DFT results

Crystal & System & Method & Remark & Zn 1s XPS binding energy shift (initial-state approximation) referenced to the mean of all Zn sites in the defect-free film [eV] & Initial-state ΔBE(Zn 1s) vs. the same atom without the defect [eV] \\
\hline
amorphous multicomponent oxide with In, Ga and Zn cations in a mole ratio of 1:3:2 & Zn atom (bonded to 4 O; 3.20 Å from the defect) at an O vacancy (charge +2; the missing O was bonded to 2 In and 1 Ga; nearest metals In at 2.2 Å, Ga at 2.8 Å, In at 3.0 Å, Zn at 3.2 Å and Ga at 3.3 Å) & r²SCAN & not checked against measurements; a learned potential made the glass; without the cell's charged background, about 0.2 eV higher per unit of positive charge; with the core hole its sign may differ & 0.12 & 0.15 \\
amorphous Ga-Zn-O with Ga:Zn = 1:1 & Zn atom (bonded to 4 O; 3.30 Å from the defect) at an O vacancy (charge +2; the missing O was bonded to 2 Ga and 1 Zn; nearest metals Zn at 2.0 Å, Ga at 2.2 Å, Ga at 2.9 Å, Zn at 3.3 Å and Ga at 3.5 Å) & r²SCAN & not checked against measurements; a learned potential made the glass; without the cell's charged background, about 0.2 eV higher per unit of positive charge; with the core hole its sign may differ & 0.08 & 0.04 \\
amorphous multicomponent oxide with In, Ga and Zn cations in a mole ratio of 1:3:6 & Zn atom (bonded to 4 O; 2.41 Å from the defect) at interstitial H (charge +1; as a hydroxyl; nearest metals Zn at 2.2 Å, Zn at 2.4 Å, Ga at 2.4 Å, In at 2.7 Å and Zn at 2.8 Å) & r²SCAN & not checked against measurements; a learned potential made the glass; without the cell's charged background, about 0.2 eV higher per unit of positive charge; with the core hole its sign may differ & 0.18 & 0.10 \\
amorphous Ga-Zn oxide (Ga:Zn = 2:1) & Zn atom (bonded to 4 O; 2.53 Å from the defect) at interstitial H (charge -1; as a hydroxyl; nearest metals Ga at 2.5 Å, Zn at 2.5 Å, Zn at 2.5 Å, Zn at 2.6 Å and Ga at 2.7 Å) & r²SCAN & not checked against measurements; a learned potential made the glass; metals trap two of the electrons; includes a lasting rearrangement of the glass; without the cell's charged background, about 0.2 eV higher per unit of positive charge; with the core hole its sign may differ & -0.15 & 0.07 \\